Computed values

- gaseous ZnEt(NHtBu), name: (tert-butylamido)(ethyl)zinc: ωB97M-V without VV10//ωB97X-D3(BJ) permanent dipole moment 0.14 D
- amorphous indium-zinc oxide (1:3 In:Zn), O atom (bonded to 4 Zn; 2.64 Å from the defect) at an O vacancy (charge +2; the missing O was bonded to 1 In and 3 Zn; nearest metals Zn at 1.7 Å, In at 2.0 Å, Zn at 2.6 Å, Zn at 3.1 Å and Zn at 3.2 Å): HSE06 on r²SCAN geometries (remark: such values missed their lab check; a learned potential made the glass) ¹⁷O QCC (C_Q) 1.46 MHz
- Si vacancy with added 2 H near the interface of Si3N4 on Si(001), in the silicon, 3.8 Å away from interface 1: HSE06 (remark: one site in one model; this method missed its lab check) +2/+1 CTL with respect to the VBM of Si 0.06 eV, +1/0 CTL with respect to the VBM of Si 0.46 eV, 0/-1 CTL with respect to the VBM of Si 0.83 eV
- CCHCHCC adsorbed on Mo(110): RPBE//rev-vdW-DF2 (remark: the same calculation in rev-vdW-DF2 missed its lab check) formation energy referenced to gas-phase CH4 and H2 5.55 eV
- low-density non-crystalline InGaZnO4 (mass density 5.53 g/cm³), In atom (bonded to 6 O; 3.14 Å from the defect) at interstitial H (charge +1; as a hydroxyl; nearest metals Zn at 2.4 Å, Ga at 2.6 Å, Ga at 2.6 Å, In at 3.1 Å and Zn at 3.2 Å): r2SCAN (remark: not checked against measurements; a learned potential made the glass; without the cell's charged background, about 0.2 eV higher per unit of positive charge; with the core hole its sign may differ) initial-state In 1s core-level shift (CLS) from the mean In binding energy in the defect-free film 0.24 eV, initial-state chemical shift of the In 1s XPS binding energy from the same atom's defect-free value 0.04 eV
- O vacancy close to the interface between SiO2 and 4H-SiC(11-20), layer: amorphous SiO2, distance from interface 2: 3.0 Å, bonded atoms: 2 Si: TASK (remark: one site in one model; the same calculation in HSE06 missed its lab check) U_eff = E(q+1) + E(q−1) − 2E(q) at q = +1 -0.98 eV
- gas-phase dissociative ionization e⁻ + ZnMe(NHtBu) → Zn(NHtBu) + CH3⁺ + 2 e⁻: B2GP-PLYP-D3(BJ)//ωB97X-D3(BJ) (remark: not checked against measurements) reaction threshold energy from thermochemistry at 0 K 12.95 eV
- chlorine-modified amorphous HfO2 in which 5.0 out of 6.7 OH per nm² have been substituted by Cl, 1.20 nm² supercell: r²SCAN+rVV10 (remark: a rebuilt layer, which a real surface needn't reach; one patch of a glass that a learned potential made) ΔV_vac relative to the unmodified surface, referenced to the bulk-like potential in the slab interior 2.00 eV
- Si-doped Σ7 (321)[-111] symmetric tilt grain boundary of fcc Rh, solute coverage 1.23 atoms/nm²: PBEsol (remark: the same calculation in r2SCAN missed its lab check) lowest segregation energy E_seg,min with respect to the most stable solute site in bulk Rh (negative if bound) -0.90 eV
- monoclinic GaAl7N8 in #8, W interstitial, ordered compound, μ_i set to the pure elements: r²SCAN with HSE06 band edges (remark: a lower state may be missing; not checked against measurements) defect formation enthalpy with the Fermi energy at midgap 10.14 eV, preferred defect charge q with the electron chemical potential at mid-gap 2 e
- BPSG (Si28B6P4O75 model, Si:B:P = 14:3:2), reaction P=O + HF → P(F)-OH of one molecule with one P=O bond, at one 1.45 Å bond picked as typical, with the attacked P bonded to O at 1.45, O at 1.57, O at 1.57 and O at 1.58 Å, and the double bond's O to P at 1.45 Å, the 1st of 2 such, with the molecule beside it, before it reacts: r²SCAN+rVV10 (remark: the glass is a bond-switching model) net Bader charge of the phosphorus atom under attack 3.80 e, q_Bader(double-bond O) -1.46 e, Bader charge q of the F from the incoming molecule -0.80 e, transferred-H Bader charge 0.75 e
- cubic W in #229, free-standing wire, 1.04 nm across and running along [110],, longitudinal transport at 300 K, 24 atoms per period: PBEsol on rescaled r²SCAN geometries (remark: not checked against measurements) Sharvin conductance at a Fermi-level offset of -0.2 eV 9.23 G₀, Sharvin conductance at a Fermi-level offset of -0.1 eV 8.19 G₀, Sharvin conductance at a Fermi-level offset of +0.1 eV 7.54 G₀, Sharvin conductance at a Fermi-level offset of +0.2 eV 6.55 G₀
- clean Ru(0001), inhibitor layer of 1,2,4-triazole (bound by triazole → C2H3N3*), surface cell area 1.57 nm²: r²SCAN+rVV10 (remark: this method missed its lab check on layers' densities and losses) reaction energy per additional molecule on increasing the coverage from 0 to 0.6 nm⁻² -3.58 eV, reaction energy per additional molecule on increasing the coverage from 0.6 to 1.3 nm⁻² -3.29 eV, reaction energy per additional molecule on increasing the coverage from 1.3 to 1.9 nm⁻² -3.15 eV, reaction energy per additional molecule on increasing the coverage from 1.9 to 2.5 nm⁻² -3.34 eV, reaction energy per additional molecule on increasing the coverage from 2.5 to 3.2 nm⁻² -3.03 eV, reaction energy per additional molecule on increasing the coverage from 3.2 to 3.8 nm⁻² -2.96 eV
- free-standing brookite TiO2 nanosheet with (100) faces and 6 cation layers, indices referred to a 9.2 × 5.4 × 5.1 Å cell, 1 × (2 N substituting for 3 O) per 28 Å² surface cell on each side: r²SCAN+rVV10 (remark: not checked against measurements) average Bader charge on the cations of cation plane 1, counting inwards from the surface (mean of the two sides) 2.10 e, average Bader charge on the cations of cation plane 2, counting inwards from the surface (mean of the two sides) 2.27 e, average Bader charge on the cations of cation plane 3, counting inwards from the surface (mean of the two sides) 2.34 e
- gaseous BMe2(AsH3), name: (arsine)dimethylboron: ωB97M-V without VV10//ωB97X-D3(BJ) (remark: not checked against measurements) electronic contribution to the mean static polarizability 13.0 Å³
- AlN, vacancy–H defect pair (Va_N–H_i), charge -1, spin 1/2, about C1 symmetry, nucleus: Al with 1 H at 1.65 Å and 3 N at 1.94 to 1.96 Å, 3.08 Å from the atom with the most spin, mean of 2 alike: HSE06 (remark: the isotropic part lacks core polarization) smallest-magnitude principal value of the ²⁷Al hyperfine tensor 86.5 MHz, principal ²⁷Al hyperfine coupling of second-largest magnitude 88.5 MHz, largest-magnitude principal value of the ²⁷Al hyperfine tensor 116 MHz
- amorphous oxide with a metal composition of In:Ga:Zn = 1:1:2, Ga atom (with a share of the trapped electrons; neighbours O at 1.88, 1.88 and 1.93 Å; nearest metal Ga at 2.68 Å; 1.57 Å from the defect) at an O vacancy (charge 0; the missing O was bonded to 2 Ga and 1 Zn; nearest metals Ga at 1.6 Å, Ga at 1.6 Å, Zn at 2.4 Å, Zn at 3.2 Å and Zn at 3.6 Å): HSE06 ΔSCF on r²SCAN geometries (remark: not checked against measurements; a learned potential made the glass) E_B(Ga 2p) − ⟨E_B(Ga 2p, defect-free film)⟩ -0.38 eV
- 3C-SiC, Co atom occupying a Si lattice site: HSE06 (remark: a charge may not be stable; this method missed its lab check) lowest stable charge state -2 e
- the gas-phase ion-pair formation e⁻ + MnCl(CO)3 → MnCl(CO)2⁻ + CO⁺ + e⁻: PBE0-D3(BJ)//ωB97X-D3(BJ) (remark: not checked against measurements; the double hybrid and the other functionals disagree; a ground state's spin is unsure) reaction threshold energy from thermochemistry at 0 K 12.98 eV
- AlClI on Al/Rh-terminated RhAl(110): rev-vdW-DF2 (remark: this method missed its lab check; a pose with a barely broken bond is lower; some starts fell apart, so it may be short-lived) energy of formation from Al(s), HCl(g), HI(g) and H2(g) -4.00 eV
- vacancy-compensated monoclinic P21/c HfO2 (6.25 cation% Sr, 3.12% of O sites vacant) with the dopants in successively filled adjacent cation layers perpendicular to [010] of the polar phase, fully relaxed Hf30Sr2O62 supercell: r²SCAN+rVV10 crystallographic density 9.721 g/cc, effective IR-active phonon frequency 338 cm^-1
- SiOCH model surface of methylated a-SiO2 (2.8 Si-CH3/nm², 1.4 OH/nm²), reaction [C4H9O3P]H* + Hf(NMe2)4 → [C4H9O3P]Hf(NMe2)3* + HNMe2 (Hf(NMe2)4 = tetrakis(dimethylamido)hafnium) at a full inhibitor layer of butylphosphonic acid (bound by BuPO3H2 + OH* → PC4H10O3* + H2O; 0.7 per nm²), surface cell area 1.45 nm²: HSE06-D3(BJ)//r²SCAN+rVV10 (remark: not checked against measurements; one patch of a glass that a learned potential made; the slab may have a lower form) reaction energy from the separated reactants to the adsorbed products -2.61 eV, reaction energy including product desorption, relative to the separated reactants -1.84 eV
- hydrolytic Si–N scission by liquid H2O in a Si(NH2)2F-NHSiH3 cluster representing silicon nitride, 1 further explicit water, in pure water, associative path: ωB97M-V/SMD//B3LYP-D4 (remark: this method missed its lab check) ΔG of the product complex vs. separated reactants (25 °C) -54.1 kJ/mol
- Si-terminated tetragonal MoSi2(112) with As substituted for one first-layer Si atom: r²SCAN+rVV10 on rescaled rev-vdW-DF2 geometries (remark: the same calculation in rev-vdW-DF2 missed its lab check on pure metals) energy change on replacing one silicon atom with arsenic drawn from gaseous AsH3 less 3/2 H2, the removed atom going to solid silicon -1.22 eV, ΔE_seg (this site minus the equivalent site at 4.4 Å depth) -1.26 eV
- cubic TiN in #225, substitutional Al on the Ti site at the maximum of the generalized stacking fault energy (GSFE) curve for 1/2[1-10] slip on the (110) plane: RPBE on r²SCAN geometries (remark: not checked against measurements) ΔE_seg (site adjacent to the fault plane, nearest position, negative = segregation favored) 0.006 eV, segregation energy at the lowest-energy site near the fault (negative = bound) -0.061 eV
- α-Ga2O3 in #167, Zn atom occupying a Ga lattice site: DD-RSH-CAM (remark: the host's gap may be too wide; this method missed its lab check) trap level E_t − E_v (−/+) 1.71 eV, trap depth E_c − E_t (−/+) 4.19 eV
- gas-phase reaction GeMe3(NHtBu) → GeMe3 + NHtBu: a collision-limit estimate on PBE0-D3(BJ) (remark: not checked against measurements) log10 of the upper limit to the high-pressure-limit rate constant (s⁻¹) at 200 °C -16.3, log10 of the upper limit to the high-pressure-limit rate constant (s⁻¹) at 300 °C -10.0, log10 of the upper limit to the high-pressure-limit rate constant (s⁻¹) at 400 °C -5.6
- amorphous Al2O3 surface with an OH density of 7.2 nm⁻², reaction O-[C6H15Si]* + MoO2Cl2 → O-MoOCl2(O[C6H15Si])* at a full inhibitor layer of butyl(dimethylamino)dimethylsilane (bound by SiMe2(nBu)(NMe2) + H* → SiC6H15* + C2H7N; 2.7 per nm²), surface cell area 1.11 nm²: ωB97M-V//r²SCAN+rVV10 (remark: not checked against measurements; one patch of a glass that a learned potential made; the slab has a lower form) reaction energy from the separated reactants to the adsorbed products -0.62 eV
- clean Cu(111), surface Cu atom (bonded to 9 Cu, and to Si of the adsorbate; level with the adsorbate-free surface's top heavy atom) beside reacted SiMeCl3 (split into CH3Cl2Si (on Cu) and Cl (on Cu)), coverage = 1.14/nm2: r²SCAN ΔSCF on r²SCAN+rVV10 geometries (remark: its lab check passed, but had no case like this; other products may be lower) Cu 2p3/2 XPS peak position on a Fermi-referenced binding-energy scale calibrated with one measured line 933.24 eV, E_B(Cu 2p3/2) − E_B(substrate Cu 2p3/2) 0.44 eV, ΔBE_initial(Cu 2p3/2) vs. substrate peak 0.63 eV, screening component of the substrate-referenced copper 2p3/2 binding-energy shift -0.19 eV
- Mn-doped polar orthorhombic HfO2 (Pca2₁) with Mn on 6.25% of cation sites and charge-compensating vacancies on 3.12% of O sites, fully relaxed, one Hf30Mn2O62 SQS, uniform switching through the tetragonal P4_2/nmc structure: HSE06 on r²SCAN+rVV10 geometries (remark: not checked against measurements) barrier height for polarization switching 54.0 meV per formula unit
- gaseous HfCl3(Me-amd)⁺, doublet, cation of: trichloro(N,N'-dimethylacetamidinato)hafnium: ωB97X-D3(BJ) shortest central atom–ligand distance d(Hf–Cl) 2.304 Å, longest center-to-ligand Hf–Cl distance 2.319 Å, shortest central atom–ligand distance d(Hf–N) 2.301 Å, longest center-to-ligand Hf–N distance 2.318 Å, smallest angle between two Hf–Cl bonds at the same Hf atom 108 °, largest Cl–Hf–Cl bond angle 114 °
- the gas-phase dissociative ionization e⁻ + MoPhCl5 → MoPhCl4 + Cl⁺ + 2 e⁻: PBE0-D3(BJ)//ωB97X-D3(BJ) (remark: not checked against measurements) reaction threshold energy from thermochemistry at 0 K 14.13 eV